DFT results

a CuInP2S6-type monolayer of CuYP2S6, relaxed from a polar start, dipole pointing up
functional: r2SCAN+rVV10
remark: this method missed its lab check; another form is lower than the polar one
mobile-cation height above the midplane: 1.260 Å